DFT results

- HgMg3Te4 (Pmm2): PBEsol formation enthalpy -0.65 eV atom⁻¹